Calculated properties

At the rev-vdW-DF2 level, the reaction Ni(acac)2* → Ni(CH3C(O)CC(CH3)O)(acac)* + H* on Al/Ni-terminated NiAl(110) precovered with 2.4 CH3 per nm² (1.64 nm² cell, acac: acetylacetonate) shows a C–H distance in the transition state, breaking bond of 1.55 Å, a rigid-slab imaginary frequency at the first-order saddle point, given as a positive number of 857 1/cm, a net Bader charge of the adsorbate at the transition state of -1.51 e and an E_ZPE(TS) − E_ZPE(IS) of -0.13 eV. According to rev-vdW-DF2, the reaction Ni(Cp)* → Ni(cyclo[CCHCHCHCH])* + H* on Ni(111) (remark: the barrier may be too low, as DFT didn't follow the whole path) has a C–H distance in the transition state, breaking bond of 1.77 Å, a rigid-slab imaginary frequency at the first-order saddle point, given as a positive number of 540 1/cm, a net Bader charge of the adsorbate at the transition state of -0.28 e and an E_ZPE(TS) − E_ZPE(IS) of -0.21 eV.